Simulation summary

Within transition-state theory on rev-vdW-DF2//r²SCAN+rVV10 (no better than guessing on published processes), the initial uptake of HfCl4 after the inhibitor acetylacetone (enol) (100 Pa; a full layer wherever it stays) on bare Cu(111) surface versus a methylated amorphous SiO2 surface used to model SiOCH, with 2.8 Si-CH3 and 1.4 OH per nm² (precursor at 10 Pa) (remark: this method missed its lab check on sticking probabilities; first steps on ideal surfaces, not a film's selectivity; one patch of a glass that a learned potential made; the limits are for a further step that takes 1 s or no time; the slab may have a lower form; this approach missed its lab check on selectivity; uptake on Cu(111) may be too high) is found to have a lower limit of log10 of the uptake rate on Cu(111) over that on SiOCH (150 °C) of -7.3, a lower limit of log10 of the uptake rate on Cu(111) over that on SiOCH (250 °C) of -8.1, a lower limit of log10 of the uptake rate on Cu(111) over that on SiOCH (350 °C) of -8.7, a upper limit of log10 of the uptake rate on Cu(111) over that on SiOCH (150 °C) of 1.5, a upper limit of log10 of the uptake rate on Cu(111) over that on SiOCH (250 °C) of 2.0 and a upper limit of log10 of the uptake rate on Cu(111) over that on SiOCH (350 °C) of 2.3.